Computed values

| Crystal | Space group | Method | Average QTAIM atomic volume of Y [Å^3] | Average QTAIM atomic volume of Mn [Å^3] | Average QTAIM atomic volume of Bi [Å^3] |
|---|---|---|---|---|---|
| Y$_6$MnBi$_2$ | P$\bar{6}$2m, #189 | r2SCAN+rVV10 | 21.3 | 41.0 | 45.4 |